Formula; Space group; Case; Theory; HSE06 acceptor ionisation energy of the defect, measured from the top of the valence band [eV]; Deepest defect energy level above the VBM or below the CBM, whichever is closer (DFT-HSE06) [eV]
Cu6HfWTe8; F-43m; V(Cu) defect; the study of a defect in HSE06 (with r²SCAN's lattice and size correction); 0.19; 0.19